Simulation summary

transition-state theory on optB88-vdW//r2SCAN+rVV10 gives bis(ethylcyclopentadienyl)ruthenium adsorbed on a full inhibitor layer of diethyl disulfide (bound by Et2S2 → 2 C2H5S*; 2.8 per nm²) on bare TiN(100) (1.78 nm² cell, gas at 10 Pa) (remark: not checked against measurements; its electronic state is in doubt; with estimated vibrations) a log10 θ$_{mol}$,eq (fractional, non-reactive) at 250 °C of -7.2.

transition-state theory on r2SCAN+rVV10 predicts that tetrakis(dimethylamido)hafnium adsorbed on a full inhibitor layer of butanethiol (bound by BuSH → C4H9S* + H*; 0.8 per nm²) on bare amorphous HfO2 (1.19 nm² cell, gas at 10 Pa) (remark: not checked against measurements; one patch of a glass that a learned potential made; with estimated vibrations) has a log10 θ$_{mol}$,eq (fractional, non-reactive) at 250 °C of 0.0.

transition-state theory on r2SCAN+rVV10 predicts that H2O adsorbed on a full inhibitor layer of trimethoxy(phenyl)silane (bound by SiPh(OMe)3 + H* → SiC8H11O2* + CH4O; 2.1 per nm²) on amorphous SiO$_{2}$ surface with an OH density of 4.1 nm⁻² (A = 1.45 nm², P = 10 Pa) (remark: this method missed its lab check on layers' densities and losses; one patch of a glass that a learned potential made; the slab has a lower form) has a log10 θ$_{mol}$,eq (fractional, non-reactive) at 250 °C of -5.5.

transition-state theory on r2SCAN+rVV10 gives tris(cyclopentadienyl)lanthanum adsorbed on a full inhibitor layer of butanethiol (bound by BuSH → C4H9S* + ½ H2; 6.1 per nm²), less one molecule per cell, on bare W(110) surface (A = 1.48 nm², P = 10 Pa) (remark: not checked against measurements; the reference layer relaxed to a lower form; with estimated vibrations) a log10 θ$_{mol}$,eq (fractional, non-reactive) at 250 °C of -6.9.

transition-state theory on r2SCAN+rVV10 gives tricarbonyl(trimethylenemethane)ruthenium adsorbed on a full inhibitor layer of butyl(dimethylamino)dimethylsilane (bound by SiMe2(nBu)(NMe2) → SiC8H20N* + ½ H2; 1.9 per nm²), less one molecule per cell, on bare Ru(0001) surface (A = 1.57 nm², P = 10 Pa) (remark: not checked against measurements; with estimated vibrations) a log10 θ$_{mol}$,eq (fractional, non-reactive) at 250 °C of 0.0.

transition-state theory on rev-vdW-DF2//r2SCAN+rVV10 predicts that bis(ethylcyclopentadienyl)ruthenium adsorbed on a full inhibitor layer of (dimethylamino)trimethylsilane (bound by SiMe3(NMe2) → SiC5H14N* + ½ H2; 2.0 per nm²), less one molecule per cell, on bare Cu(100) surface (A = 1.01 nm², P = 10 Pa) (remark: not checked against measurements; crowded by its periodic images; with estimated vibrations) has a log10 θ$_{mol}$,eq (fractional, non-reactive) at 250 °C of -6.8.

transition-state theory on optB88-vdW//r2SCAN+rVV10 gives trimethylindium adsorbed on a full inhibitor layer of aniline (bound by aniline + OH* → C6H6N* + H2O; 4.5 per nm²), less one molecule per cell, on amorphous Al$_{2}$O$_{3}$ surface with an OH density of 7.2 nm⁻² (A = 1.11 nm², P = 10 Pa) (remark: not checked against measurements; one patch of a glass that a learned potential made; the slab has a lower form; with estimated vibrations) a log10 θ$_{mol}$,eq (fractional, non-reactive) at 250 °C of -4.9.